Formula & Symmetry & Theory & Remark & Energy relative to the composition-weighted average of TiMo3N4 and VMo3N4 in their P63/mmc forms [meV/atom] \\
\hline
trigonal Mo6VTiN8 & P-3m1, #164 & WC & doubtful: it includes the strain energy of another functional's geometry & -0.432 \\